Calculated properties

diffusion of magnesium atoms along the Σ9 coincidence-site-lattice symmetric tilt boundary (221)[1-10] in fcc rhodium / r2SCAN (remark: this method missed its lab check) / relative energy of substitutional Mg, referenced to the most stable Mg state there: 0.00 eV / E(Mg_Rh + V_Rh pair) − E(most stable Mg state there): 0.55 eV / E(Mg interstitial or interstitialcy) − E(most stable Mg state there): 1.85 eV